DFT results

r²SCAN+rVV10 gives ThTiI6 in R-3 (remark: the magnetic order is undecided) a highest magnetic moment on any atom of 1.64 μ_B, a spontaneous magnetization of 0.07 T and a magnetic energy difference ΔE = E_other − E_FM (lowest-energy other order) of 1 meV per magnetic atom. r²SCAN+rVV10 gives ReBr4 in No. 65 an average volume per atom of 28.1 Å^3/atom. BEEF-vdW against the same mixture gives Hf2CO2 in No. 166 (compare: mixture) a formation energy from competing phases (BEEF-vdW) of 190 meV/atom. r²SCAN+rVV10 gives Cs2IBr5 in No. 166 an enthalpy of formation of -1.11 eV/atom. TASK predicts that LiRhSiO4 in Imma has a theoretical energy difference ΔE_g between the smallest direct and fundamental band gaps in TASK of 0.00 eV. r2SCAN predicts that Hf2BSe MAX phase has a compression modulus of 146 GPa. PBE+U predicts that FeF3 in R32 has an enthalpy of formation of -2.61 eV/atom. Experimentally, FeF3 (R-3c) has a formation enthalpy of -1042 kJ/mol (298 K). r2SCAN predicts that Mn3Fe3SiP2 in No. 189 has a ρ of 6.65 g/cc, a signed distance to the hull of all other phases (positive above) of 4 meV/atom, an E_coh of 4.38 eV/atom and an electronic DOS g(E_F) of 0.25 per eV per atom.